Hf2Ti3N5 [Immm] by PBEsol -> volume per atom 10.2 Å^3/atom